Simulation summary

bare w-ZnO(10-10), ordered monolayer of the carboxylic acid C13H26O2 (R-COOH → RCOO* + H*, R = dodecyl, H* on a surface anion), 3-molecule cell, 4.47 molecules/nm²; BEEF-vdW on rev-vdW-DF2 geometries (remark: this kind of calculation missed its lab check; such changes were mostly too negative); coating-induced vacuum level shift without band bending: -0.43 eV
second intermediate in the aqueous cleavage of the Si-N bond of Si(OSiH3)3-NHSiH3 (a cluster model of silicon oxynitride) by H2F3⁻, 3 further explicit waters, etchant at 1 mol/L, associative path; at this point: adduct; B3LYP-D4/C-PCM; Si–N distance to the leaving group: 1.940 Å; silicon–fluorine distance in the new bond: 1.730 Å; angle subtended at the central atom by the added group and the leaving group: 179 degrees
cubic Nb (niobium metal) in Im-3m, #229, free-standing (110) slab, 1.17 nm thick,, slab of 5 atomic layers, ordered O adlayer (6.4 atoms/nm²) on the top surface, 300 K, transport along [001]; RPBE on rescaled r2SCAN geometries (remark: not checked against measurements); ballistic-limit G/W: 19.6 G₀/nm; ballistic conductance per unit cross-sectional area: 1.29 ×10¹⁵ S/m²; per-area ballistic conductance ratio (G/A)/(G/A)_bulk: 0.680; conductivity relative to bulk at the same constant relaxation time: 0.525; ballistic conductance ratio G/G<sub>clean</sub> (same crystallographic direction): 0.792
Si2N2O, recoiling O atom, sinoite structure, axes c < b < a, bonded to 2 Si, 200-atom cell at 0 K, kicked about 3° off [010], 74° from pointing at a bonded neighbour, on a line that passes 1.6 Å from the Si atom 0.4 Å ahead, one trajectory after a recoil of 18.8 eV; r2SCAN molecular dynamics; primary knock-on atom (PKA) kinetic energy E<sub>k</sub> at a simulation time of 28.3 fs: 3.81 eV; primary knock-on atom (PKA) kinetic energy E<sub>k</sub> at a simulation time of 41.78 fs: 2.86 eV; primary knock-on atom (PKA) kinetic energy E<sub>k</sub> at a simulation time of 63.41 fs: 1.15 eV; primary knock-on atom (PKA) kinetic energy E<sub>k</sub> at a simulation time of 94.25 fs: 0.21 eV; primary knock-on atom (PKA) kinetic energy E<sub>k</sub> at a simulation time of 141.12 fs: 0.00 eV; primary knock-on atom (PKA) kinetic energy E<sub>k</sub> at a simulation time of 209.39 fs: 0.03 eV
OH-terminated α-cristobalite SiO<sub>2</sub>(101) with 4.9 single Si-OH groups per nm², band of the antisymmetric deformation of CH3 bonded to Hf (2 modes per cell) at the reacting site after the step O-H* + Hf(MeCp)2Me(OMe) → O-Hf(MeCp)2Me* + MeOH, 1.6 nm² supercell; DFT (PBEsol) (remark: such values missed their lab check in r2SCAN+rVV10; the product may have lower forms); mean harmonic wavenumber weighted by IR intensity: 1381 cm^-1
Si (elemental silicon), Au–Te defect pair (Au<sub>Si</sub>–Te<sub>Si</sub>), charge-state-specific ground-state geometry; DD-r2SCAN; lowest eigenvalue of the elastic dipole tensor in charge state 0 (positive for lattice expansion): 4.8 eV; middle principal value of the elastic dipole tensor P<sub>ij</sub> at q = 0 (positive = expands the crystal): 11.7 eV; largest principal value of the elastic dipole tensor in charge state 0 (positive for lattice expansion): 13.6 eV
Bi ad-cluster of 2 atoms on a freestanding MoS<sub>2</sub> sheet one layer thick, lacking one in 16 of its top S atoms, energetically preferred flat adsorption geometry; r2SCAN+rVV10 (remark: the flat form isn't level); shortest Bi-Bi distance in the cluster: 2.99 Å; shortest adsorbate–S(surface) distance: 2.53 Å; sum of the Bader charges of the cluster atoms: 0.46 e; total Hirshfeld spin moment of the cluster: 0.0 μB; cluster/support interaction energy with the isolated cluster kept at its adsorbed geometry (positive for attraction): 1.96 eV
amorphous oxide with a metal composition of In:Ga:Zn = 1:4:1, Ga atom (with a share of the trapped electrons; neighbours O at 1.93, 1.95 and 2.14 Å; H at 1.80 Å; nearest metal Ga at 2.47 Å; 1.28 Å from the defect) at an O vacancy holding one H (charge -1; as H on metal; the missing O was bonded to 2 Ga and 1 Zn; nearest metals Ga at 1.3 Å, Ga at 1.7 Å, Zn at 2.1 Å, Ga at 3.0 Å and Ga at 3.5 Å); HSE06 ΔSCF on r2SCAN geometries (remark: not checked against measurements; a learned potential made the glass; metals trap two of the electrons, and in HSE06 such forms are almost never as stable as charge +1; without the cell's charged background, about 0.2 eV higher per unit of positive charge); Ga 2p BE shift vs. mean Ga BE of the defect-free film: -0.51 eV
cubic Y2O3 in Ia-3, Al on Y's site next to Zr on Y's site, charge 0, spin 1/2, on the Y site with 6 O at a mean 2.28 Å and the Y site with 6 O at a mean 2.28 Å, about C1 symmetry, nucleus: O with 4 Y at 2.23 to 2.29 Å, 2.27 Å from the atom with the most spin; PBEsol on HSE06 geometries; ¹⁷O A<sub>iso</sub>: -12.6 MHz; uniaxial hyperfine constant b of the oxygen-17 nucleus (A∥ = a + 2b): -2.84 MHz; ¹⁷O C<sub>Q</sub>: -0.79 MHz; net spin within the atom's Voronoi cell: 0.057 electrons
single Zr atom adsorbed on Rh(100); RPBE (remark: the same calculation in r2SCAN+rVV10 missed its lab check on metal adatoms); E<sub>ads</sub> (vs. isolated atom, negative = bound): -7.357 eV
amorphous Ga-Zn-O with Ga:Zn = 1:1, Ga atom (bonded to 4 O; 3.26 Å from the defect) at an O vacancy (charge 0; the missing O was bonded to 1 Ga and 2 Zn; nearest metals Ga at 1.4 Å, Zn at 1.5 Å, Zn at 1.8 Å, Ga at 3.3 Å and Ga at 3.4 Å); r2SCAN meta-GGA (remark: such values missed their lab check; a learned potential made the glass); ⁷¹Ga quadrupole coupling constant (C_Q): 22.7 MHz; EFG asymmetry parameter η: 0.51
amorphous phase of Ga<sub>2</sub>O<sub>3</sub>, reaction Ga-O + H2 → Ga-H + H-O of one molecule with one Ga-O bond, transition state of the reaction at one 1.79 Å bond chosen for a low-energy saddle point, where the Ga under attack has 4 O neighbours and the leaving O has 2 Ga, its other bond lying at 103° to this one; r2SCAN+rVV10 (remark: a learned potential made the glass; other bonds change too; reducing the cations instead may be far more favourable); imag. freq. (rest of host fixed): 445 cm^-1; leaving-group distance d(Ga–O_lg) at the attacked Ga: 2.80 Å; interatomic distance from the attacked Ga center to the attacking H of the reacting molecule: 1.88 Å; internuclear distance r between the attacking and transferred H atoms of the molecule: 0.85 Å; O(leaving)–H(transferred) distance: 1.52 Å